Calculated properties

crystal & symmetry & method & remark & E_form [eV atom⁻¹] \\
\hline
NbZrSb & I4/mmm & TM & - & -0.66 \\
AgAu5 & P-62m & DFT (LDA) & - & -0.02 \\
ordered Mg0.2Zn0.8Se0.6Te0.4 & Cm & r2SCAN+D3(BJ) & doubtful: it includes the strain energy of another functional's geometry & -0.80 \\
CdLiNaI4 & P2/m & DFT (PBEsol) & - & -1.13 \\
Zn5S4Se & Cm & SevenNet-0 (machine-learned potential) & - & -0.79 \\
Al2VTi5C4 & P-3m1 & DFT (PBEsol) & - & -0.80 \\
RhRuLa2Ge2 & P-4m2 & PET-OMat-S (machine-learned potential) & - & -0.77 \\
Sn2YLi & I4/mmm & DFT (PBEsol) & - & -0.57 \\
BSi2As & I-42d & r2SCAN+rVV10 & doubtful: it includes the strain energy of another functional's geometry & -0.10 \\
half-Heusler PbPtZr & - & hybrid DFT (HSE06) & doubtful: it includes the strain energy of another functional's geometry & -0.95 \\
InCd2AgSe4 & I-42m & vdW-DF-cx & doubtful: it includes the strain energy of another functional's geometry & -0.42 \\
AgCuLa2Ge2 & P-6m2 & DFT (r2SCAN) & - & -0.71 \\